Calculated properties

Within r2SCAN, Mg2 O4 Ta1 in Pnnm is found to have a formation energy of -2.86 eV/atom.

Within r2SCAN, Co2 Fe1 Mg1 in R3m is found to have a ρ_calc of 6.13 g/cc, a formation energy ΔE_cp relative to the most competing phases of 198 meV atom⁻¹, a cohesive energy of 3.87 eV/atom and a density of states at the Fermi level of 0.58 per eV per atom.

Within r2SCAN, Au1 B1 Ge2 O6 in C2 is found to have a formation energy of -1.54 eV/atom.

Within r2SCAN+rVV10, Co5SiP2 in I-4m2 is found to have a ρ_calc of 6.45 g/cc, a formation energy ΔE_cp relative to the most competing phases of 240 meV atom⁻¹, a cohesive energy of 4.84 eV/atom and a density of states at the Fermi level of 0.55 per eV per atom.

N2 Sc1 Ta1(0001) in P63/mmc was studied in r2SCAN, where its surface energy σ equals 3.19 J/m2.

Ir1 O4 Sr1 in Pbcm was studied in r2SCAN, where its rigidity modulus equals 66 GPa and its E equals 170 GPa.

N4 Ni1 W1 Zr1 in P2/c was studied in r2SCAN, where its formation energy equals -0.69 eV/atom.

Mg1 Se4 Y2 in C2/m was studied in r2SCAN+rVV10, where its bulk modulus K equals 49 GPa.

Within r2SCAN, Hg1 Li1 Pb2 in P4mm is found to have a net spin moment of 0.00 Bohr magnetons per atom.

Within r2SCAN, O6 Rh2 W1(1 1 0) in P42/mnm is found to have a surface energy σ of 1.32 J/m2.

Ba1 Ca2 P2 in P-3m1 was studied in diffusion Monte Carlo on cohesion (with LDA's fixed nodes), where its DMC cohesive energy equals 3.82 eV/atom.

Ba3 O4 in Cmcm was studied in r2SCAN, where its net spin moment equals 0.00 Bohr magnetons per atom.

Within PBEsol+DMFT at 600 K with a fixed double counting, paramagnetic, Cr3 Ni4 V9 in P4/mmm is found to have a paramagnetic DMFT band gap of 0.0 eV, a DMFT mass enhancement of 1.42, a Sommerfeld coefficient γ per formula unit from DMFT of 110.8 mJ/(mol K²), a maximum DMFT instantaneous local moment √⟨m_z²⟩ of 2.06 μ_B and a largest long-lived local moment of the paramagnet along a single axis from dynamical mean-field theory of 0.50 μ_B.

Within r2SCAN, Co6 Hf2 Si1 W4 in R-3m is found to have a ρ_calc of 14.30 g/cc, a formation energy ΔE_cp relative to the most competing phases of 98 meV atom⁻¹, a cohesive energy of 6.15 eV/atom and a density of states at the Fermi level of 0.59 per eV per atom.

O5 Si2 Sn1 in P-1 was studied in r2SCAN+rVV10, where its ρ_calc equals 3.80 g/cc, its formation energy ΔE_cp relative to the most competing phases equals 93 meV atom⁻¹ and its cohesive energy equals 5.98 eV/atom.

Within r2SCAN, MoMn4C2 in P21 is found to have a rigidity modulus of 90 GPa and an E of 215 GPa.

Within r2SCAN+rVV10, As1 Ga1 O6 Zn2 in P21/m is found to have a formation energy of -1.71 eV/atom.

Al3 Hf1 Si1 in Cmcm (no spin) was studied in r2SCAN, where its formation energy equals -0.25 eV/atom.

Within r2SCAN+rVV10, O10 Rh3 V2 in P21/c is found to have a formation energy of -1.71 eV/atom.

Within r2SCAN, Be4SiP4 in P-43m is found to have an atomic volume of 14.6 Å3/atom.

Cu1 Fe1 Mn1 O4 in P4122 was studied in r2SCAN, where its atomic volume equals 10.6 Å3/atom.

Within r2SCAN, B10 C1 Si3(0 1 0) in Cm is found to have a surface energy σ of 3.38 J/m2.

Within r2SCAN, N2 Ni1 Zr1 in P3m1 is found to have a maximum local moment m_max of 0.46 μ_B, a volume magnetization μ_0M of 0.01 T and an absolute DOS spin polarization at E_F of 20 %.

Within r2SCAN+rVV10, MgSO3·5H2O in Cm is found to have a ρ_calc of 1.62 g/cc, a formation energy ΔE_cp relative to the most competing phases of 48 meV atom⁻¹ and a cohesive energy of 3.86 eV/atom.